Task: estimate the r2SCAN result for Pt3PdTl2S6 (P-3m1, no. 164).
Answer: me* (DOS) 1.3 mₑ, Nc at room temperature 3.7e+19 per cm³, splitting between the lowest and second-lowest conduction bands 0.42 eV, valence-band hole effective mass 0.44 mₑ, density-of-states mass md* for holes 1.7 mₑ and effective density of states for holes at room temperature 5.5e+19 per cm³

Q: What does r²SCAN+rVV10 give for Sn(OH)Cl3·3H2O (P21/c, no. 14)?
A: The electric field gradient Vzz at Sn is 4.26 ×10²¹ V/m² and the ηQ(Sn) is 0.85.

Q: What does r2SCAN give for V4PtS8 (P63/mmc, no. 194)?
A: The ωp is 1.86 eV, the root-mean-square Fermi velocity is 2.28 ×10⁵ m/s, the resistivity–mean free path product (ρλ) is 34.1 ×10⁻¹⁶ Ω m², the smallest intraband plasma frequency is 1.59 eV, the ħω_p (max) is 2.31 eV and the ρλ product along the best axis is 26.0 ×10⁻¹⁶ Ω m².

Task: estimate the HSE06 result for PuKCs2O5 (Immm, no. 71).
Answer: calculated smallest direct gap 3.14 eV

Q: What does r2SCAN give for Mg2Pd3As (R-3m)?
A: The formation energy is -0.58 eV per atom.

Task: estimate the r²SCAN+rVV10 result for ZnRb2Se2 (Ibam, no. 72).
Answer: VB1–VB2 splitting 0.00 eV

Q: What does r2SCAN give for Ba2CuAl4Si3 (P-4m2)?
A: The abs. cross section per particle volume (small sphere in water, 400–700 nm) is 13 μm²/μm³ and the abs. cross section per particle volume (small sphere in water, 700–1350 nm) is 5.2 μm²/μm³.

Q: What does r2SCAN give for Ga3Ag2Mg2 (C2/m, no. 12)?
A: The Ga–Ga nearest-neighbor distance is 2.56 Å, the shortest Ag–Ga distance is 2.61 Å and the shortest Mg–Ag distance is 2.90 Å.

Q: What does r2SCAN give for Hf3V8Mo (P3m1)?
A: The L* (CIELAB colour) is 83, the a* (CIELAB colour) is 0.00, the b* value is 1 and the C*ab is 1.

Task: estimate the r²SCAN+rVV10 result for C11H10BrNO2 (P21, no. 4).
Answer: effective mass of electrons 5.20 mₑ

Q: What does r²SCAN shifted to the HSE06 gap give for Rb3Ir2H9 (P63/mmc)?
A: The index of refraction at 589 nm for light polarized perpendicular to the c-axis is 1.77 and the refractive index at 589 nm for light polarized along c is 1.96.

Q: What does r²SCAN+rVV10 shifted to the HSE06 gap give for HoCaKBr6 (P-31c, no. 163)?
A: The index of refraction at 589 nm for light polarized perpendicular to the c-axis is 1.78 and the refractive index at 589 nm for light polarized along c is 1.76.